DFT results

vdW-DF3-opt1 gives Ag3NbS2TeSe (Cm, no. 8) (-2% biaxial strain in the (001) plane) an energy relative to the unstrained cell of 5.044 meV/atom and a mean in-plane stress, positive in tension of -1.469 GPa.
r2SCAN+D3(BJ)-ATM predicts that ZrSn2Ga (I4/mmm, no. 139) has a formation energy of -0.23 eV per atom.
r²SCAN predicts that BaAgAuF6 (C2, no. 5) has a formation energy of -2.18 eV per atom.
rVV10 predicts that Mg4AsPN6 (Cm) has a calculated band gap of 3.09 eV.
HSE06 predicts that La2Hf2O7 (C2/m) has a lattice constant a of 7.084 Å, a lattice constant b of 10.11 Å, a lattice constant c of 5.642 Å, a density of 6.249 g/cm³, a mean distance to the nearest neighbour of 2.045 Å and a β of the conventional cell of 100.9 °. As measured, La2Hf2O7 (pyrochlore, Fd-3m) has a density of 7.84 g/cm³.
DD-r2SCANH predicts that Sn2Ge3S2Te3 (Cm, no. 8) (+1% uniaxial strain along [100], other dimensions held) (remark: doubtful: the k-points may have missed a band edge, or a crossing of bands) has a calculated band gap of 0.77 eV.
HSE06 predicts that Sr2Li2CoO2S2 (I4/mmm, no. 139) (+1.5% uniaxial strain along [001], other dimensions held) has a largest spin moment on one atom of 2.430 μB.
HSE06 predicts that CuGaW2O6 (R3, no. 146) has a formation energy of -1.38 eV per atom.